According to hybrid DFT (HSE06), a (111)-oriented surface of spinel Co3S4 (a half layer of Co termination above S, from the bulk band edges) has an E_vac − E_CBM of 5.2 eV.